DFT results

When Tl_Zn in ZnN6 (zinc nitride) (C2, no. 5) (1 in 4) is calculated with SCAN+rVV10 (remark: doubtful: it includes the strain energy of another functional's geometry), the substitution energy is 2.61 eV.
We ran PBEsol+D3(BJ) on Si_N (site 1 of 2) in orthorhombic GeN2Zn (1 in 16) and found that its net spin magnetic moment per cell is 0.999 μ_B and its max. atomic spin moment ms is 0.198 μ_B.
When the (110) surface plane of Fe4CoSi (iron cobalt silicide) (P4/mmm, no. 123) (7.9 Å film) is calculated with HSE06, the total magnetic moment per atom is 2.18 Bohr magnetons per atom.
When the (101) surface plane of Rh-Co-Al compound RhCo4Al5 (P4/mmm, no. 123) (11.2 Å film) is calculated with PET-OMat-S (machine-learned potential), the specific surface energy is 2.54 J/m2.
We ran r2SCAN-L on ordered PbS0.6Se0.4 (Fmmm, no. 69) and found that its calculated maximum gap around the Fermi energy is 0.634 eV and its calculated E_gap (HOMO-LUMO) is 0.634 eV.
We ran r²SCAN on the (110) surface plane of Co-Pt-Cu compound CoPtCu (P4mm, no. 99) (3.8 Å film) and found that its mean density of states in a window of roughly ±0.2 eV centred on EF is 0.632 states/eV per atom, its spin polarisation near the Fermi level is -45.07 % and its max. atomic spin moment ms is 2.215 μ_B.
When a neutral Pt vacancy in Hf5Pt3 (P63/mcm) (32-atom cell, Pt-rich) is calculated with SevenNet-0 (machine-learned potential), the defect formation energy is 3.33 eV.
When the (110) surface plane of Hf-Ir-Sn compound HfIrSn (F-43m, no. 216) (11.1 Å film) is calculated with mBEEF, the mean density of states in a window of roughly ±0.2 eV centred on EF is 0.873 states/eV per atom.
When a neutral Zn-on-Pt antisite in Y2PtZn5 (P21/m) (32-atom cell, from the pure elements) is calculated with r2SCAN+D3(BJ)-ATM+SOC (remark: doubtful: it includes the strain energy of another functional's geometry), the defect formation energy is 1.39 eV.
We ran LDA on Cd_B (4-fold site) in MgB4 (magnesium boride) (Pnma, no. 62) (1 in 32) and found that its calculated E_gap (HOMO-LUMO) is 0.000 eV.
We ran r²SCAN on S_P in CrP (chromium phosphide) (P-6m2, no. 187) (5.56% S) and found that its mean density of states in a window of roughly ±0.4 eV centred on EF is 0.528 states/eV per atom.
We ran r²SCAN on the (001) surface plane of K2Na2ThO4 (potassium sodium thorium oxide) (C2/m, no. 12) (21.3 Å film) and found that its calculated lowest direct bandgap is 2.094 eV.